Calculated properties

Q: What does r²SCAN give for TiSeHI [R3m, #160] (remark: doubtful: it includes the strain energy of another functional's geometry)?
A: The ΔHf is -0.84 eV atom⁻¹.

Task: estimate the mBEEF result for MoFe2GaN [P4/mmm].
Answer: ΔHf -0.21 eV atom⁻¹

Q: What does PET-MAD-S 1.6 (machine-learned potential) give for YTaAl4 [F-43m]?
A: The ΔHf is -0.35 eV atom⁻¹.

Task: estimate the rev-vdW-DF2 result for FrK3Cl4 [Cmmm, #65].
Answer: ΔHf -2.07 eV atom⁻¹